DFT results

As₄CuGe₃ (Pmn2₁) was studied in r²SCAN, where its electronic density of states near the Fermi level (within about 0.4 eV) equals 0.346 states/eV per atom.
Within DFT-LDA, a (112̄0)-oriented surface of CNb₂ (P3̄m1) (slab thickness = 7.8 Å) (remark: doubtful: it includes the strain energy of another functional's geometry) is found to have a surface energy of 3.38 J/m^2.
Co₃V (P6₃/mmc) was studied in MACE-MPA-0 (machine-learned potential), where its ΔH_f equals -0.17 eV/atom.
Within GGA-PBEsol, O-site As (site 1 of 2) in AlO₃Sc perovskite (site fraction 1/24) is found to have a total magnetization of the cell of 1 μ_B and a maximum spin magnetic moment on a single atom of 0.333 μ_B.